First-principles data

amorphous Al2O3 with 7.2 OH/nm², reaction Mo(CO)6 → Mo(CO)5* + CO at a full inhibitor layer of HCOOH (bound by HCOOH + OH* → CHO2* + H2O; 4.5 per nm²), 1.11 nm² cell by rev-vdW-DF2//r2SCAN+rVV10 (remark: not checked against measurements; from a constrained structure, not a true saddle; one patch of a glass that a learned potential made; the slab has a lower form) => energy of the transition state with respect to the separated reactants 2.12 eV, activation energy E_a referenced to the adsorbed state 2.54 eV
amorphous HfO2 with 6.7 OH per nm², reaction [CH3S]* + HfCp(NMe2)3 → NMe2* + [CH3S]Hf(C5H5)(NMe2)2 (HfCp(NMe2)3 = (cyclopentadienyl)tris(dimethylamido)hafnium) at a full inhibitor layer of methanethiol (bound by MeSH + OH* → CH3S* + H2O; 3.3 per nm²), less one molecule per cell,, 1.19 nm² cell by r2SCAN+rVV10 (remark: not checked against measurements; one patch of a glass that a learned potential made) => energy of the transition state with respect to the separated reactants -0.10 eV, activation energy E_a referenced to the adsorbed state 1.13 eV, final-state energy with products adsorbed, relative to reactants at infinite separation -0.85 eV, ΔE_rxn (separated reactants → separated products) 0.19 eV
bare Ru(0001), reaction HfCpCl3 → C5H4Cl3Hf* + H* (by C-H scission; HfCpCl3 = trichloro(cyclopentadienyl)hafnium) at a full inhibitor layer of acetic acid (bound by AcOH → C2H3O2* + ½ H2; 7.6 per nm²), less one molecule per cell,, 1.57 nm² cell by r2SCAN+rVV10 (remark: not checked against measurements) => energy of the transition state with respect to the separated reactants 1.02 eV, activation energy E_a referenced to the adsorbed state 1.46 eV, transition-state energy difference between the inhibited and uninhibited surfaces (inhibited − uninhibited, each at its best site) 3.53 eV, final-state energy with products adsorbed, relative to reactants at infinite separation 0.73 eV
amorphous Si3N4 surface with 4.3 NH2 nm⁻² and 4.3 NH nm⁻², reaction Ru(dmbd)(CO)3 → Ru(dmbd)(CO)2* + CO (Ru(dmbd)(CO)3 = tricarbonyl(2,3-dimethylbutadiene)ruthenium) at a full inhibitor layer of acetylacetone (enol) (bound by Hacac + NH2* → C5H7O2* + NH3; 3.4 per nm²), less one molecule per cell,, 1.16 nm² cell by HSE06-D3(BJ)//r2SCAN+rVV10 (remark: not checked against measurements; a higher saddle may lie on the way; a spectator ligand has slipped on or left its metal; from a constrained structure, not a true saddle; its edge-sharing tetrahedra may be unusually reactive; one patch of a glass that a learned potential made; the constraint may raise the top; the slab has a lower form; the true top may be higher) => energy of the transition state with respect to the separated reactants 3.09 eV, activation energy E_a referenced to the adsorbed state 3.79 eV, transition-state energy difference between the inhibited and uninhibited surfaces (inhibited − uninhibited, each at its best site) 2.05 eV
hydroxylated m-ZrO2(-111), bridging OH coverage 4.5 nm⁻², reaction Ru(tmm)(CO)3 → Ru(tmm)(CO)2* + CO (Ru(tmm)(CO)3 = tricarbonyl(trimethylenemethane)ruthenium) at a full inhibitor layer of acetic acid (bound by AcOH + OH* → C2H3O2* + H2O; 4.5 per nm²), 1.33 nm² cell by HSE06-D3(BJ)//r2SCAN+rVV10 (remark: not checked against measurements; from a constrained structure, not a true saddle) => energy of the transition state with respect to the separated reactants 2.87 eV, activation energy E_a referenced to the adsorbed state 3.64 eV, transition-state energy difference between the inhibited and uninhibited surfaces (inhibited − uninhibited, each at its best site) 2.16 eV
amorphous SiO2 with 4.1 OH per nm², reaction MoF6 → MoF5* + F* at a full inhibitor layer of ethanol (bound by EtOH + OH* → C2H5O* + H2O; 3.4 per nm²), 1.45 nm² cell by optB88-vdW//r2SCAN+rVV10 (remark: not checked against measurements; one patch of a glass that a learned potential made; the slab has a lower form) => energy of the transition state with respect to the separated reactants 0.36 eV, activation energy E_a referenced to the adsorbed state 0.86 eV, final-state energy with products adsorbed, relative to reactants at infinite separation -0.14 eV
clean (110) surface of tungsten, reaction Ta(NMe2)5 → Ta(NMe2)4* + NMe2* (Ta(NMe2)5 = pentakis(dimethylamido)tantalum) at a full inhibitor layer of aniline (bound by aniline → C6H6N* + ½ H2; 2.0 per nm²), 1.48 nm² cell by rev-vdW-DF2//r2SCAN+rVV10 (remark: not checked against measurements) => energy of the transition state with respect to the separated reactants 0.72 eV, activation energy E_a referenced to the adsorbed state 1.67 eV, transition-state energy difference between the inhibited and uninhibited surfaces (inhibited − uninhibited, each at its best site) 2.75 eV
pristine (100) surface of TiN, reaction MoF6 → MoF5* + F* at a full inhibitor layer of aniline (bound by aniline → C6H6N* + ½ H2; 4.5 per nm²), 1.78 nm² cell by optB88-vdW//r2SCAN+rVV10 (remark: not checked against measurements; the top may be a constrained point on the way into the layer) => energy of the transition state with respect to the separated reactants 0.39 eV, transition-state energy difference between the inhibited and uninhibited surfaces (inhibited − uninhibited, each at its best site) 4.35 eV
amorphous TiO2 with 4.1 OH/nm², reaction O-[C4H12NSi]* + MoO2Cl2 → O-MoOCl2(O[C4H12NSi])* at a full inhibitor layer of bis(dimethylamino)dimethylsilane (bound by SiMe2(NMe2)2 + H* → SiC4H12N* + C2H7N; 2.0 per nm²), less one molecule per cell,, 1.46 nm² cell by rev-vdW-DF2//r2SCAN+rVV10 (remark: not checked against measurements; one patch of a glass that a learned potential made) => energy of the transition state with respect to the separated reactants 0.01 eV, activation energy E_a referenced to the adsorbed state 0.84 eV, final-state energy with products adsorbed, relative to reactants at infinite separation -0.95 eV
bare Cu(111), reaction Hf(NMe2)4 → C8H23HfN4* + H* (by C-H scission; Hf(NMe2)4 = tetrakis(dimethylamido)hafnium) at a full inhibitor layer of butyl(dimethylamino)dimethylsilane (bound by SiMe2(nBu)(NMe2) → SiC8H20N* + ½ H2; 1.3 per nm²), 1.48 nm² cell by r2SCAN+rVV10 (remark: not checked against measurements) => energy of the transition state with respect to the separated reactants 0.46 eV, activation energy E_a referenced to the adsorbed state 1.34 eV, final-state energy with products adsorbed, relative to reactants at infinite separation -0.01 eV
a-SiC:H with 42 at.% H (modeled as Si40C44H60), reaction Si-C + H2O → Si-OH + H-C of one molecule with one Si-C bond, lowest found in a search over such bonds by r2SCAN+rVV10 (remark: barely checked against measurements; the glass is a bond-switching model; probably about 0.2 eV too low, to judge by coupled cluster on molecules) => E_TS (vs. free gas + empty glass) 0.98 eV
phosphorus-doped oxide (PSG) with 1 P per 8 Si (Si32P4O74 cell), reaction Si-O + H2 → Si-H + H-O of one molecule with one Si-O bond, at one 1.63 Å bond picked for a low product, with the attacked Si bonded to 4 O, and the leaving O to 2 Si at an angle of 156° to the bond by rev-vdW-DF2 on r2SCAN+rVV10 geometries (remark: barely checked against measurements; the glass is a bond-switching model; probably about 0.2 eV too low, to judge by coupled cluster on molecules) => E_TS (vs. free gas + empty glass) 2.51 eV, activation energy relative to the molecule's lowest-energy state next to the bond 2.19 eV
amorphous InGaZnO4 with 6.9 OH/nm², reaction MoO2Cl2 → MoO2Cl* + Cl* at a full inhibitor layer of butanethiol (bound by BuSH + OH* → C4H9S* + H2O; 5.2 per nm²), less one molecule per cell,, 1.16 nm² cell by HSE06-D3(BJ)//r2SCAN+rVV10 (remark: not checked against measurements; one patch of a glass that a learned potential made; the slab has a lower form; the top may be a constrained point on the way into the layer) => energy of the transition state with respect to the separated reactants -0.58 eV
clean (110) surface of molybdenum, reaction HfCl4 → HfCl3* + Cl* at a full inhibitor layer of ethanol (bound by EtOH → C2H5O* + ½ H2; 5.9 per nm²), less one molecule per cell,, 1.54 nm² cell by optB88-vdW//r2SCAN+rVV10 (remark: not checked against measurements; from a constrained structure, not a true saddle; the inhibitors move aside, over an unknown barrier; the reference layer relaxed to a lower form; the top may be a constrained point on the way into the layer) => energy of the transition state with respect to the separated reactants 0.13 eV, transition-state energy difference between the inhibited and uninhibited surfaces (inhibited − uninhibited, each at its best site) 2.89 eV
organosilicate glass (SiCOH) with CH2 as a quarter of its bridges (modelled as Si32C16O48H32), reaction Si-C + H2 → Si-H + H-C of one molecule with one Si-C bond, at one 1.86 Å bond picked as typical, with the attacked Si bonded to 2 O and 2 C, and the leaving C to 2 H and 2 Si at angles of 107°, 110° and 115° to the bond by rev-vdW-DF2 on r2SCAN+rVV10 geometries (remark: barely checked against measurements; the glass is a bond-switching model; other bonds change too; probably about 0.2 eV too low, to judge by coupled cluster on molecules) => E_TS (vs. free gas + empty glass) 2.92 eV, activation energy relative to the molecule's lowest-energy state next to the bond 2.94 eV